Computed values

Compound & Space group & System & Method & Remark & Result \\
\hline
C16H6N4O4 & P21 & - & r2SCAN+D3(BJ) & doubtful: two programs disagree under rVV10 & a-axis length 3.720 angstrom \\
Co$_{3}$Ni & R$\bar{3}$m, no. 166 & ε$_{biax}$ = -1.5% in the (0001) plane & PBEsol & - & a-axis length 2.410 angstrom; c-axis length 24.25 angstrom; density 9.614 g/cm3; average distance from each atom to its closest neighbor 2.410 angstrom; shortest bond length from Co to its first coordination sphere 2.410 angstrom; maximum distance from Co to its first-shell neighbors 2.462 angstrom \\